C12H9Cl3N2Sn [P-1] by r2SCAN+rVV10 → energy separation ΔE to the next valence band 0.46 eV
In2SnSe5 [P1] by r2SCAN+rVV10 → energy separation ΔE to the next valence band 0.20 eV
C8H5FeNO2S [P21/m] by r2SCAN+rVV10 → energy separation ΔE to the next valence band 0.00 eV
TlZnSbCl6 [P312] by r2SCAN+rVV10 → energy separation ΔE to the next valence band 1.08 eV
Rb3NbS4 [Pnma] by r2SCAN+rVV10 → energy separation ΔE to the next valence band 0.00 eV
RbCeAuS3 [Cmcm] by r2SCAN+rVV10 → energy separation ΔE to the next valence band 0.02 eV
C7H7BrN2O [P-1] by r2SCAN+rVV10 → energy separation ΔE to the next valence band 0.03 eV
NaBiHgF6 [P3] by r2SCAN → energy separation ΔE to the next valence band 0.83 eV